Computed values

Nb_i diffusion in titanium disilicide (Fddd) (cell setting with a < b < c) was studied in r²SCAN, where its m_Nb at the TS equals 0.0 μ_B, its V_rel (saddle point) equals 27.9 Å^3, its closest Nb-Si contact in the saddle-point configuration equals 2.45 Å and its closest Nb-Ti contact in the saddle-point configuration equals 2.50 Å.